{"compound": "ZnAl2Te4", "space_group": "I-4, #82", "method": "Boltzmann equation in r²SCAN", "relative coherence contribution to the lattice thermal conductivity at room temperature (BTE, r2SCAN) [%]": 1.00, "lattice thermal conductivity anisotropy ratio κ_max/κ_min at room temperature (BTE, r2SCAN)": 1.10, "lattice contribution to the thermal conductivity along the least conducting axis at room temperature, calculated by solving the BTE with the r²SCAN functional [W m-1 K-1]": 6.00, "r2SCAN BTE mode-averaged phonon linewidth normalized by frequency at room temperature [%]": 0.70, "average κ_L at room temperature (BTE, r2SCAN) [W m-1 K-1]": 6.19, "direction-averaged κ_L (r2SCAN, 300 K, 20 nm grains) [W m-1 K-1]": 1.6}